DFT results

- Ga$_{2}$AlP$_{3}$ [C222$_{1}$]: DFT (PBE) energy relative to the C222 ordering 0.000 meV per atom